Simulation summary

crystal; symmetry; system; method; remark; result
ordered Zn0.5Hg0.5S0.25Se0.5Te0.25; Amm2; -; Stillinger-Weber (force field); -; bulk modulus 65 GPa
CuAg7; P4/mmm; ε_biax = +1% in the (110) plane; r²SCAN; -; "density of states within about 0.2 eV of the Fermi level 0.268 states/eV per atom; energy relative to the unstrained cell 0.988 meV/atom; mean in-plane stress, positive in tension 0.827 GPa"
CO2; P42/mnm; -; HISS; -; theoretical band gap 9.3 eV
C51H33Cl3O4S4; P1; at 2 GPa; HSE06+D3(BJ); doubtful: the cell isn't fully relaxed; electron effective mass 4.56 electron masses
Na2SiS3; C2/m; -; r²SCAN; -; formation energy -1.2 eV per atom
Al2Mn; P4/mmm; at the lattice parameters of MnGa2; GGA-PBEsol; -; "longitudinal speed of sound in a polycrystal 7.118 km/s; transverse speed of sound in a polycrystal 4.303 km/s; elastic Debye temperature 570.0 K"
Li8Pt; I4/mmm; -; DFT-LDA; doubtful: it includes the strain energy of another functional's geometry; formation energy -0.2 eV per atom
MnCo3Fe4; I4/mmm; -; BEEF-vdW; doubtful: it includes the strain energy of another functional's geometry; formation energy 0.0 eV per atom
Pb4Si7C; P3m1; -; r²SCAN; -; density of states within about 0.4 eV of the Fermi level 0.181 states/eV per atom
Pb3S2Te; P-3m1; -; GW (G0W0 from HSE06); -; theoretical band gap 0.9 eV
Fe3Mg2Ge; R-3m; -; r²SCAN; doubtful: it includes the strain energy of another functional's geometry; formation energy 0.0 eV per atom
TiWSSe3; C2/m; -; rev-vdW-DF2; -; formation energy -0.8 eV per atom